{"formula": "AlH(CH₃)I surface species on an Al₃Ta(110) slab with aluminum termination", "xc": "detailed balance with unit sticking on RPBE//rev-vdW-DF2", "remark": "the same calculation in rev-vdW-DF2 missed its lab check on binding energies", "log10 of the desorption rate constant in s⁻¹ (200 °C)": 3.7, "log10 of the desorption rate constant in s⁻¹ (300 °C)": 6.1, "log10 of the desorption rate constant in s⁻¹ (400 °C)": 7.8}